{"compound": "Ag4Au3Sn", "space_group": "Immm", "method": "r²SCAN", "absorption cross section per particle volume (C_abs/V) for a small sphere immersed in water, 400 to 700 nm [μm²/μm³]": 26, "absorption cross section per particle volume (C_abs/V) for a small sphere immersed in water, 700 to 1350 nm [μm²/μm³]": 2.2}
{"compound": "Sc₅Sn₃Se", "space_group": "#193", "method": "r²SCAN", "absorption cross section per particle volume (C_abs/V) for a small sphere immersed in water, 400 to 700 nm [μm²/μm³]": 15, "absorption cross section per particle volume (C_abs/V) for a small sphere immersed in water, 700 to 1350 nm [μm²/μm³]": 5.2}
{"compound": "Sr₂Pt₄Si₂As", "space_group": "#119", "method": "r²SCAN", "absorption cross section per particle volume (C_abs/V) for a small sphere immersed in water, 400 to 700 nm [μm²/μm³]": 21, "absorption cross section per particle volume (C_abs/V) for a small sphere immersed in water, 700 to 1350 nm [μm²/μm³]": 6.5}
{"compound": "TaNi₆Cu₅", "space_group": "#10", "method": "r²SCAN", "absorption cross section per particle volume (C_abs/V) for a small sphere immersed in water, 400 to 700 nm [μm²/μm³]": 15, "absorption cross section per particle volume (C_abs/V) for a small sphere immersed in water, 700 to 1350 nm [μm²/μm³]": 3.5}